| crystal | symmetry | functional | result |
|---|---|---|---|
| TlSe-type InSe<sub>2</sub>Tl | - | DFT (PBEsol) | lowest optical phonon at the zone centre (negative if imaginary) 18.67 cm⁻¹ |
| tetragonal Al<sub>2</sub>As<sub>2</sub>GaP | I-4m2, #119 | HSE06@PBE | calculated smallest direct gap 2.154 eV |